Calculated properties

## LiScPdGe (space group P-43m)
PET-MAD-S 1.6 (machine-learned potential) results
volume per atom: 16.3 Å³/atom